Task: estimate the r²SCAN result for a nickel-for-gold substitution (Ni_Au) (10-fold site) in MgAu5As (P4/mmm) (site fraction 1/20).
Answer: density of electronic states g(E) within roughly 0.4 eV on either side of the Fermi level 0.351 states/eV per atom

Q: What does r²SCAN give for an indium-for-zinc substitution (In_Zn) in La5Zn2Sn (I4/mcm) (site fraction 1/8)?
A: The density of electronic states g(E) within roughly 0.4 eV on either side of the Fermi level is 1.089 states/eV per atom.

Task: estimate the r²SCAN result for HfZrC2 (P3m1).
Answer: density of electronic states g(E) within roughly 0.4 eV on either side of the Fermi level 0.131 states/eV per atom

Task: estimate the GGA-PBEsol result for a cobalt-for-aluminum substitution (Co_Al) in A15 V3Al (site fraction 1/8).
Answer: density of electronic states g(E) within roughly 0.4 eV on either side of the Fermi level 1.369 states/eV per atom, net spin magnetisation per cell 0.000 μB and maximum site-projected spin moment 0.000 μB

Task: estimate the HSE result for a neutral niobium vacancy defect (v_Nb) (site 3 of 3) in TaNb7 (I4/mmm) (supercell of 32 atoms).
Answer: density of electronic states g(E) within roughly 0.4 eV on either side of the Fermi level 1.139 states/eV per atom

Task: estimate the GGA-PBEsol result for La4B2O4N (Cm).
Answer: density of electronic states g(E) within roughly 0.4 eV on either side of the Fermi level 0.346 states/eV per atom and formation energy referenced to the C2/m phases of La4B2N5 and La4B2O5 -42.40 meV atom⁻¹

Q: What does r²SCAN give for a neutral zinc-on-tin antisite defect (Zn_Sn) (site 2 of 3) in Sr2CaZn3Sn4 (P-4m2) (supercell of 30 atoms)?
A: The density of electronic states g(E) within roughly 0.4 eV on either side of the Fermi level is 0.291 states/eV per atom.

Q: What does r²SCAN give for a neutral oxygen interstitial (O_i) in Zr4RhGa (I422) (supercell of 24 atoms)?
A: The density of electronic states g(E) within roughly 0.4 eV on either side of the Fermi level is 0.951 states/eV per atom.

Q: What does rSCAN give for a neutral aluminum-on-hafnium antisite defect (Al_Hf) in Hf2IrAl3 (R-3m) (supercell of 24 atoms)?
A: The density of electronic states g(E) within roughly 0.4 eV on either side of the Fermi level is 0.565 states/eV per atom.

Task: estimate the GGA-PBEsol result for a neutral Co vacancy in YTaCo4B4 (P4/mmm) (40-atom cell).
Answer: density of electronic states g(E) within roughly 0.4 eV on either side of the Fermi level 0.564 states/eV per atom

Q: What does r2SCAN+SOC give for a neutral La vacancy in LaPd4Ag2 (I4/mmm) (28-atom cell) (remark: doubtful: the average over energy may be far from the value at the Fermi level itself, and can even change the other way)?
A: The density of electronic states g(E) within roughly 0.4 eV on either side of the Fermi level is 0.427 states/eV per atom.

Task: estimate the HISS result for Au substituting for W in hP12-WB2 (P63/mmc) (25% Au).
Answer: density of electronic states g(E) within roughly 0.4 eV on either side of the Fermi level 0.206 states/eV per atom